Simulation summary

- surface reaction CH₃CH₂I(ads) → CH₂CH₂I(ads) + H(ads) on Ru(0001) precovered with 1.9 ethylcyclopentadienyl groups per nm², 1.59 nm² of surface per periodic cell: harmonic transition-state theory on rev-vdW-DF2 (remark: this method missed its lab check on clean surfaces' barriers; the saddle is mainly another motion than the bond's breaking; may be too fast, as any rise to the separated fragments isn't counted; a reactant or product has no intact minimum; further bonds break past the saddle) log10 of the rate constant of the forward reaction in s⁻¹ at 200 °C 12.7, log10 of the rate constant of the forward reaction in s⁻¹ at 300 °C 12.8, log10 of the rate constant of the forward reaction in s⁻¹ at 400 °C 12.8
- C6* (chain) → 2 CCC* on Rh(111), chain-C6: a chain of bare carbon atoms: harmonic transition-state theory on RPBE//rev-vdW-DF2 (remark: the surface itself rearranges) log10 of the rate constant of the forward reaction in s⁻¹ at 200 °C -4.2, log10 of the rate constant of the forward reaction in s⁻¹ at 300 °C -1.4, log10 of the rate constant of the forward reaction in s⁻¹ at 400 °C 0.6, log10 of the reverse rate constant in s⁻¹ at 300 °C, per site at unit coverages 1.9
- elementary step WOCl* + * → WO* + Cl* on tetragonal WSi₂(112) with Si termination: harmonic transition-state theory on RPBE//rev-vdW-DF2 log10 of the rate constant of the forward reaction in s⁻¹ at 200 °C 6.6, log10 of the rate constant of the forward reaction in s⁻¹ at 300 °C 7.6, log10 of the rate constant of the forward reaction in s⁻¹ at 400 °C 8.3, log10 of the reverse rate constant in s⁻¹ at 300 °C, per site at unit coverages 5.6
- Mo(CH₂CHCHCH₂)(CH₂CHCCH₂)* → Mo(CH₂CHCHCH₂)* + CH₂CHCCH₂* on Mo(110): harmonic transition-state theory on RPBE//rev-vdW-DF2 (remark: the barrier may be far too high, as the path may not begin at the reactant's lowest pose) log10 of the rate constant of the forward reaction in s⁻¹ at 200 °C 6.4, log10 of the rate constant of the forward reaction in s⁻¹ at 300 °C 7.8, log10 of the rate constant of the forward reaction in s⁻¹ at 400 °C 8.8, log10 of the reverse rate constant in s⁻¹ at 300 °C, per site at unit coverages 3.4
- reaction Mo(N(CH3)2)3(NH2)* → Mo(N(CH3)2)3(NH)* + H* on Mo/N-terminated β-Mo2N(001): harmonic transition-state theory on RPBE//rev-vdW-DF2 log10 of the rate constant of the forward reaction in s⁻¹ at 200 °C 4.9, log10 of the rate constant of the forward reaction in s⁻¹ at 300 °C 6.3, log10 of the rate constant of the forward reaction in s⁻¹ at 400 °C 7.3, log10 of the reverse rate constant in s⁻¹ at 300 °C, per site at unit coverages 0.7
- the reaction CH3CH2CH* → CH3CH2C* + H* on Si-terminated tetragonal MoSi2(112): harmonic transition-state theory on optB88-vdW//rev-vdW-DF2 (remark: the same calculation in rev-vdW-DF2 missed its lab check on barriers) log10 of the rate constant of the forward reaction in s⁻¹ at 200 °C 6.2, log10 of the rate constant of the forward reaction in s⁻¹ at 300 °C 7.4, log10 of the rate constant of the forward reaction in s⁻¹ at 400 °C 8.3, log10 of the reverse rate constant in s⁻¹ at 300 °C, per site at unit coverages 3.5
- the reaction CHC* → CH* + C* on Al/Ir-terminated IrAl(110): harmonic transition-state theory on rev-vdW-DF2 (remark: this method missed its lab check on barriers) log10 of the rate constant of the forward reaction in s⁻¹ at 200 °C -8.5, log10 of the rate constant of the forward reaction in s⁻¹ at 300 °C -4.7, log10 of the rate constant of the forward reaction in s⁻¹ at 400 °C -2.1, log10 of the reverse rate constant in s⁻¹ at 300 °C, per site at unit coverages 3.3
- iodine loss from adsorbed SiFI (SiFI* → SiF* + I*) on the Si/Ti-terminated C54-TiSi₂(131) slab with bulk axes a < b < c: harmonic transition-state theory on r²SCAN+rVV10//rev-vdW-DF2 (remark: the same calculation in rev-vdW-DF2 missed its lab check on barriers; no saddle was found on the path) log10 of the rate constant of the forward reaction in s⁻¹ at 200 °C 12.4, log10 of the rate constant of the forward reaction in s⁻¹ at 300 °C 12.6, log10 of the rate constant of the forward reaction in s⁻¹ at 400 °C 12.7, log10 of the reverse rate constant in s⁻¹ at 300 °C, per site at unit coverages 10.2
- SiCl₃N(CH₃)₂* dissociation to SiCl₂N(CH₃)₂* + Cl* on Si-terminated RhSi(011), a MnP-type structure indexed with b < a < c: harmonic transition-state theory on optB88-vdW//rev-vdW-DF2 (remark: the same calculation in rev-vdW-DF2 missed its lab check on barriers) log10 of the rate constant of the forward reaction in s⁻¹ at 200 °C 7.2, log10 of the rate constant of the forward reaction in s⁻¹ at 300 °C 8.1, log10 of the rate constant of the forward reaction in s⁻¹ at 400 °C 8.7, log10 of the reverse rate constant in s⁻¹ at 300 °C, per site at unit coverages -5.5, log10 of the reaction probability per gas-surface collision at 300 °C -1.3
- cyclo[CCH₂CH₂CHCHCH₂CH₂CH]_ad + O_ad → cyclo[CCH₂CH₂CCHCH₂CH₂CH]_ad + OH_ad on the (211) surface of Ir: harmonic transition-state theory on rev-vdW-DF2 (remark: this method missed its lab check on barriers) base-10 logarithm of the per-site forward rate constant in s⁻¹ at 200 °C and unit coverages -3.4, base-10 logarithm of the per-site forward rate constant in s⁻¹ at 300 °C and unit coverages -0.5, base-10 logarithm of the per-site forward rate constant in s⁻¹ at 400 °C and unit coverages 1.6, log10 of the reverse rate constant in s⁻¹ at 300 °C, per site at unit coverages -1.1
- CH₃N(CH₂)CH₂* → CH₃N(CH)CH₂* + H* on the Al-terminated RuAl(100) surface: harmonic transition-state theory on optB88-vdW//rev-vdW-DF2 (remark: the same calculation in rev-vdW-DF2 missed its lab check on barriers) log10 of the rate constant of the forward reaction in s⁻¹ at 200 °C 2.3, log10 of the rate constant of the forward reaction in s⁻¹ at 300 °C 4.3, log10 of the rate constant of the forward reaction in s⁻¹ at 400 °C 5.8, log10 of the reverse rate constant in s⁻¹ at 300 °C, per site at unit coverages 8.8
- elementary step Si₂* → 2 Si* on NiAl(110) with mixed Al/Ni termination: harmonic transition-state theory on optB88-vdW//rev-vdW-DF2 (remark: the same calculation in rev-vdW-DF2 missed its lab check on barriers; the saddle has no imaginary mode on a rigid slab) log10 of the rate constant of the forward reaction in s⁻¹ at 200 °C 10.0, log10 of the rate constant of the forward reaction in s⁻¹ at 300 °C 10.5, log10 of the rate constant of the forward reaction in s⁻¹ at 400 °C 10.8, log10 of the reverse rate constant in s⁻¹ at 300 °C, per site at unit coverages 12.7